Simulation summary

* w-BN in P63mc, -1% biaxial strain in the (10-10) plane: HSE06@PBE theoretical band gap 6.52 eV; vs measured: unstrained BN (hexagonal, P63/mmc): band gap = 6.0 eV